Computed values

| Compound | Symmetry | System | Method | Remark | Electron affinity [eV] |
|---|---|---|---|---|---|
| rhombohedral Cd₄Se₃Te(112̄0) | R3m, rhombohedral | film thickness 10.9 Å | DFT (r2SCAN) | - | 4.20 |
| Rb2MoO2S2 | C2/c | (001) surface, 8.4 Å film | hybrid DFT (HSE06) | - | 2.81 |
| hexagonal CsRbLa₂O₄(112̄0) | P6̄m2, hexagonal | film thickness 9.3 Å | HSEsol | - | 0.64 |
| GeAsSe | - | nanosheet | BEEF-vdW | - | 4.33 |
| HMnCl3 | P-1 | sheet, 1 layer | HISS | not the ground state | 2.35 |
| SrLa2S2F4 | I4/mmm | (100) surface, 6.0 Å film | MS0 | - | 2.65 |
| Ag2GeSSe2 | Cmc21 | (010) surface, 3.6 Å film | hybrid DFT (HSE06) | - | 3.51 |
| monoclinic GaAlSe₃ | C2/m, monoclinic | nanosheet, 1 layer thick | GAM | - | 4.15 |
| monoclinic Al₂S₃(100) | C2/m, monoclinic | film thickness 7.4 Å | DFT (LDA) | - | 4.86 |
| BeCdSe2 | I-42d | (110) surface, 8.0 Å film | hybrid DFT (HSE06) | - | 3.33 |
| rhombohedral Ga₃AlN₄(112̄0) | R3m, rhombohedral | film thickness 6.3 Å | hybrid DFT (HSE06) | - | 3.42 |
| tetragonal Cd₃Zn₂S₃Te₂(100) | I4̄m2, tetragonal | film thickness 4.2 Å | DFT (LDA) | - | 3.84 |
| monoclinic Ag₂HgGeSe₃Te(010) | Cm, monoclinic | film thickness 12.6 Å | hybrid DFT (HSE06) | - | 4.78 |
| monoclinic Sr₂Nb₂O₇(110) | C2/m, monoclinic | film thickness 11.2 Å | DFT (r2SCAN) | - | 1.88 |
| stannite-type CuZn₂InS₄(100) | - | film thickness 8.1 Å | r2SCAN+D3(BJ)-ATM+SOC | - | 3.62 |
| monoclinic CoSeBr | C2/m, monoclinic | nanosheet, 4 monolayers | DFT (LDA) | - | 4.85 |